First-principles data

InGeTe3 (space group R-3); HSE06+D3(BJ); calculated bandgap energy 1.0 eV
La2GeMoO8 (space group I-4); HSE06; calculated bandgap energy 3.9 eV
NbTi5C6 (space group P-3m1), +3% [0001] uniaxial strain; HISS; calculated bandgap energy 0.0 eV
Ga2AlBN4 (space group P3m1); HSE06; transverse sound velocity vt of the polycrystalline aggregate 3.870 km s⁻¹; ΘD (elastic) 605.9 K